Calculated properties

At the SCAN level, orthorhombic Sr₂IrO₄ (space group Cmce) shows an energy of formation of -2.21 eV/atom.
At the r²SCAN+rVV10 level, orthorhombic K₃InAs₂ (space group Ibam) shows a density of 3.21 g/cm³, an energy above competing phases of -21 meV/atom and a cohesive energy of 2.53 eV/atom.
According to r²SCAN, cubic TlRh₂O₄ (space group Fd3̄m) has a shear modulus of 34 GPa and a Young's modulus of 95 GPa.
According to r²SCAN, hexagonal LaMgGa (space group P6̄2m) has a density of 5.03 g/cm³, an energy above competing phases of -45 meV/atom, a cohesive energy of 3.38 eV/atom and a states at Fermi level of 0.15 per eV per atom.
According to the study of a molecule's splitting in DFT (r²SCAN, on a path from the gas that only a learned potential relaxed), the (001) surface of SrMg2N2 (space group Pnma) (remark: on (001)) has a barrier to splitting gaseous H2 in r2SCAN of 0 eV.
According to HSE06, YNb3O9 (space group P21) has a calculated band gap of 4.49 eV.
At the r²SCAN level, Ba4Sc2Ti2O11 (space group P4/mmm) shows an energy of formation of -3.39 eV/atom.
At the r²SCAN level, wurtz-stannite Ag₂CdSiS₄ shows a density of 4.52 g/cm³, an energy above competing phases of -13 meV/atom and a cohesive energy of 3.49 eV/atom.